DFT results

Within DFT-PBEsol, AsBiNi₂ (P6̄m2, No. 187) (-0.75% biaxial strain parallel to (0001)) is found to have a density of states within about 0.2 eV of the Fermi level of 0.585 states/eV per atom, a mean Fermi velocity of 5.713 10⁵ m/s, an energy relative to the unstrained cell of 0.626 meV/atom and a mean in-plane stress, positive in tension of -0.845 GPa.
the hafnium zirconium niobium nitride HfZrNb₂N₄ (Pmm2, No. 25) (-2% biaxial strain parallel to (001)) was studied in r2SCAN+rVV10, where its density of states within about 0.2 eV of the Fermi level equals 0.408 states/eV per atom.